Calculated properties

| formula | symmetry | system | functional | result |
|---|---|---|---|---|
| Lu₂C | R3̄m, rhombohedral | (101̄4) face | RPBE | E_ads(H) from RPBE -0.72 eV |
| Zr₄GaSb | P6̄m2, hexagonal | (112̄0) face | DFT-r2SCAN | work function 3.89 eV |